First-principles data

Formula	Case	Theory	Remark	Result
Ta(HN(CH3)2)(N(CH3)2)2(NH) adsorbed on N-terminated ε-TaN(10-11)	-	rev-vdW-DF2	-	q_ads (Bader) -0.11 e; work function change upon adsorption at one adsorbate per 1.96 nm² -0.98 eV; highest harmonic vibrational frequency of the adsorbate 3338 cm^-1
MgCl2(10-14) surface	reaction Mg* + Cl* + Hacac(g) → Mg(acac)* + HCl(g) at a top Mg atom (originally bonded to 5 Cl), 1.56 nm^2 surface supercell	ωB97M-V//r²SCAN+rVV10	not checked against measurements	reaction energy ΔE for taking up the ligand -0.23 eV